At the DFT (PBE) level, a (010) slab of Mg₂CdO₃ (Immm) (9.0 Å thin film) shows a theoretical Eg of 1.7 eV.
According to DFT (PBEsol), NiAs-type SnCu (P63/mmc) has a lattice constant a of 4.113 Å and a length of lattice vector c of 5.005 Å. When it is measured, a = 4.198, c = 5.096 Å (NiAs type).
According to optB88-vdW, ordered Al₀.₅Ga₀.₅P (P-4m2) has an average volume per atom of 21 Å³/atom.
According to DFT (PBEsol), a (11-20) slab of indium nitride (InN) (3.6 Å thin film) has an ionization potential of 5.5 eV.
At the HSE06@PBE level, sulfur substituting for bromine (site 2 of 2) in cesium tetrafluorobromate (CsBrF₄) (C2/m) (substitution level 1/4) shows a theoretical largest energy gap near the Fermi level of 3.171 eV, a theoretical occupied-unoccupied gap of 3.171 eV, a net μ_spin per cell of 1 Bohr magnetons and a max. atomic spin moment ms of 0.397 Bohr magnetons.
At the PBE+D3(BJ) level, an isolated sheet of gallium telluride (GaTe) (R3m) (layer count 2) shows a reciprocal of the direction-averaged inverse hole effective mass of 1.104 m₀.
According to PW91, a neutral indium monovacancy in InGaAlN₃ (Imm2) (30-atom supercell, referenced to the pure elements) (remark: doubtful: it includes the strain energy of another functional's geometry) has a defect formation energy of 5.3 eV.
At the DFT (PBE) level, CaMnAsBi (I-4m2) (+3% biaxial strain in the (001) plane, indexed on the ordered cell) shows a max. atomic spin moment ms of 3.585 Bohr magnetons.